DFT results

When rock-salt YN (Fm-3m) is calculated with DFT-r2SCAN, the net magnetic moment is 0.00 μB per atom.
When Sr3Ga2O6 (I4/mmm) is calculated with DFT-HSE06, the theoretical least direct gap is 3.59 eV, the density is 5.54 g/cm³ and the energy above competing phases is 40 meV/atom.